Computed values

Calculations on Ag₂CuBr₄ in I-42m, No. 121 with r²SCAN+rVV10 yield a minimum Cu–Br interatomic distance of 2.39 Å and a minimum Ag–Br interatomic distance of 2.72 Å. With r²SCAN+rVV10, we obtain for C20H28Ag2N4O10S2 in P-1 a ∂Eg/∂p of -94.8 meV/GPa, a computed dE_g/d ln V of 1.43 eV, a computed rate of change of the minimum vertical gap with the natural logarithm of volume of 1.89 eV and a bulk modulus under hydrostatic loading of 15.1 GPa. With r2SCAN, we obtain for AuSbF₆ in P-1, No. 2 a computed dE_g/d ln V of 1.84 eV and a computed rate of change of the minimum vertical gap with the natural logarithm of volume of 1.50 eV. Calculations on CaCrP₂O₇ in P-1, No. 2 with r²SCAN+U yield a ⟨V_Bader⟩(Ca) of 12.1 Å3, a ⟨V_Bader⟩(Cr) of 12.5 Å3, a ⟨V_Bader⟩(P) of 2.8 Å3 and a ⟨V_Bader⟩(O) of 14.9 Å3. Calculations on RbPbInCl₆ in P-31c, No. 163 with r²SCAN+rVV10 yield a computed minimum direct band gap of 4.16 eV and a computed band-gap energy (incl. SOC) of 3.99 eV. With HSE06, we obtain for C₄H₄CdN₆S₄ in C2/c, No. 15 a computed bandgap energy of 3.6 eV. Calculations on Hg2Ga2IBr in Pmc21 with r²SCAN+rVV10 yield a VBM-referenced center of mass of the occupied I 5p partial DOS of -3.44 eV, a number of 4p electrons per bromine atom in filled states of 5.3 and a VBM-referenced center of mass of the occupied Br 4p partial DOS of -3.60 eV. With r2SCAN, we obtain for Pt₅AgP in P4/mmm, No. 123 a Pt 5d PDOS at EF (states/eV/Pt atom) of 0.73, an Ag 4d PDOS at EF (states/eV/Ag atom) of 0.26 and a P 3p PDOS at EF (states/eV/P atom) of 0.37. With r2SCAN, we obtain for filled skutterudite NpFe₄P₁₂ a ΔHf of -0.6 eV atom⁻¹. With r²SCAN+rVV10, we obtain for BiAlSe2 in C2/c a ħω_p (intraband, unscreened) of 4.27 eV, a lowest principal unscreened plasma frequency of 0.71 eV, an energy of the lowest-lying plasmon of 17.39 eV, a solar absorptance at zero transmittance of 52 %, a T_lum (film thickness 10 nm) of 35 % and a hyperbolic window width of 1.25 eV. Calculations on LaPd₂H₃ in Cc, No. 9 with r2SCAN yield a computed minimum direct band gap of 1.18 eV. Calculations on NpBr₂Cl₂ in Cmmm, No. 65 with r²SCAN+rVV10 yield a cell volume per atom of 32 Å3/atom. Calculations on AgCuCdSiS4 in I-4 with r2SCAN yield an E above hull of 11 meV/atom, an atomisation energy per atom of 3.64 eV atom⁻¹ and a volumetric mass density of 4.44 g cm⁻³. With r2SCAN, we obtain for Na2NpO3 in C2/m an electron band mass of 23.00 m0. Calculations on Zr₆Ti₄Al₃Sb₃ in P-62m, No. 189 with r2SCAN yield a cell volume per atom of 20 Å3/atom. Calculations on Mg2AgZn in Pmmm with r2SCAN yield a G-modulus of 28.0 GPa, a Young's modulus of 73.3 GPa, a Poisson's ratio of 0.31, a volumetric mass density of 5.21 g cm⁻³, a bulk modulus under hydrostatic loading of 64.1 GPa and a universal elastic anisotropy index of 5.5.